* Br⁻ + NBr⁺ ion-pair channel of gas-phase NBr2 under electron impact: PBE0-D3(BJ)//ωB97X-D3(BJ) (remark: not checked against measurements) thermodynamic threshold (T = 0 K) 8.96 eV
* IrH2 + F⁻ channel of DEA to gaseous IrH2F: B2GP-PLYP-D3(BJ)//ωB97X-D3(BJ) (remark: not checked against measurements) thermodynamic threshold (T = 0 K) 0.62 eV